{"formula": "Y4CN", "sg": "Imma, #74", "xc": "MACE-MPA-0 (machine-learned potential)", "remark": "without LO-TO splitting", "highest Γ-point phonon frequency [cm⁻¹]": 470}